First-principles data

Calculations on an O atom (bonded to 2 Ga and 1 Zn; 3.14 Å from the defect) at an O vacancy holding one H (charge +1; as H on metal; the missing O was bonded to 2 In and 2 Zn; nearest metals Zn at 2.0 Å, Zn at 2.0 Å, In at 2.1 Å, Zn at 3.2 Å and Ga at 3.3 Å) in non-crystalline InGaZnO4 formed by cooling at 270 kelvin per picosecond with DFT-r2SCAN (remark: such values missed their lab check; a learned potential made the glass; includes a lasting rearrangement of the glass) yield a nuclear quadrupole coupling constant C_Q of ¹⁷O of 5.47 MHz and an electric field gradient asymmetry parameter of 0.60.